crystal, system, functional, remark, "F 1s binding energy (referenced to the vacuum level of the adsorbate-free surface, calibrated to one measured line) [eV]"
"fluorinated monoclinic HfO2(001), with 7.6 bridging F per nm²", "surface F atom (bonded to 2 Hf, and to Zr of the adsorbate; 0.1 Å above the adsorbate-free surface's top heavy atom) beside intact adsorbed ZrCl4, coverage 0.95 per nm²", r²SCAN ΔSCF on r²SCAN+rVV10 geometries, "its lab check passed, but had no case like this; one of several forms of this termination; the surface is metastable, as it has a lower form", 691.21